Calculated properties

Compound, Symmetry, Case, Theory, Remark, Longest O–neighbour distance in the first coordination sphere [Å], (010) out-of-plane strain [%]
Sr₂Mn₂O₅, Pbam, biaxially strained by -0.75% in the (010) plane, r²SCAN, not the ground state, 2.022, 0.633